Calculated properties

- monoclinic Mg<sub>6</sub>SSe<sub>2</sub>Te<sub>3</sub> (space group Pm), (100) plane strained biaxially by +2.4%, remaining dimensions unchanged: r2SCAN static k value 7.5
- hexagonal CaCdAsH (space group P6<sub>3</sub>mc), ε_[11-20] = +1%, uniaxial: GAM (remark: doubtful) static k value 23.9
- Mg2Sc2N2SO (space group I4/mmm): r2SCAN (remark: doubtful) static k value 344.3
- orthorhombic Cs<sub>2</sub>ZnO<sub>2</sub> (space group Ibam): PBEsol static k value 16.0